gold (100) covered by two layers of MgO and then one of NiO at −0.5% strain
functional: PBE+U
E_vac − EF: 4.20 eV
ordering energy E_ord: 64.1 meV
film stress × thickness: -2.01 N/m
ideal work of adhesion: 0.393 J m⁻²

stack of osmium substrate, Co3 film and Ag1 capping layer at a strain of +0.5%
functional: Quantum ESPRESSO (ultrasoft)
E_vac − EF: 4.60 eV

silver (100) surface with two NiO layers and a NiO top layer at −0.2% strain
functional: our DFT code (r2SCAN)
E_vac − EF: 3.80 eV
ordering energy E_ord: 133 meV
film stress × thickness: 4.62 N/m
ideal work of adhesion: 0.984 J m⁻²

Pd(100)|MgO|NiO|MgO at −0.68% strain
functional: PBE+U
E_vac − EF: 3.50 eV
ordering energy E_ord: 108 meV
film stress × thickness: -26.5 N/m
ideal work of adhesion: 0.686 J m⁻²